Calculated properties

When a Zn atom (bonded to 4 O and 1 H; to 5 O without the defect; 1.82 Å from the defect) at an O vacancy holding two H (charge 0; as two H on metals; the missing O was bonded to 2 Ga and 1 Zn; nearest metals Ga at 1.7 Å, Ga at 1.9 Å, Zn at 2.0 Å, Zn at 3.0 Å and Ga at 3.1 Å) in Ga-Zn-O in the amorphous phase (Ga:Zn at. ratio 2:1) is calculated with LAK on r2SCAN geometries (remark: such values missed their lab check; a learned potential made the glass), the quadrupole coupling C_Q of ⁶⁷Zn is 27.3 MHz.